Computed values

## Sr2MnReSi2 [P-4m2]
PBEsol+SOC results
calculated band gap: 0.00 eV

## Co₄PdAl₅ [P4/mmm]
MACE-MPA-0 (machine-learned potential) results
bulk modulus: 183 GPa

## MgCdSn₂F₁₂ [I4/mmm]
GAM results
volume: 18.5 Å³ per atom

## Sc₃InN₄ [I4/mmm], Ge_In center, 1 out of 4
DFT-PBEsol results
remark: doubtful
substitution energy: 0.47 eV

## RhAu₈ [I4/mmm]
MS-PBEl results
density of states within about 0.4 eV of the Fermi level: 0.584 states/eV per atom

## YbNiGa [Pnma], (001) facet, 14.7 Å thick film
SOGGA results
work function: 2.60 eV

## Ca₂AgIn, (100)-oriented film, approximately 10 Å thick, {110} in cubic notation
vdW-DF2 results
remark: doubtful
density of states within about 0.2 eV of the Fermi level: 0.718 states/eV per atom

## TiHf₃Se₈ [P2/m]
N12-SX results
calculated band gap: 0.72 eV